Calculations on SrCaB4C4 [P4/nbm] with HSE yield a ΔE relative to the I422 configuration of -11.52 meV atom⁻¹.
With GGA-PBEsol, we obtain for RbKP6 (rubidium potassium phosphide) [P4/mcc] a ΔE relative to the I422 configuration of -2.054 meV atom⁻¹.